When PbWO4 (I41/a) is measured, the bulk modulus is 67 GPa. Within DFT-LDA, scheelite-type lead(II) tungstate is found to have a K0 of 84 GPa.

In the lab, CaSi2O5 (C2/c) shows a bulk modulus of 178.2 GPa (titanite A2/a, isothermal, A2/a phase stable above about 0.2 GPa, K' fixed at 4, high-pressure X-ray diffraction). Within HSE06+D3, titanite-type CaSi2O5 (No. 15) is found to have a K0 of 187 GPa.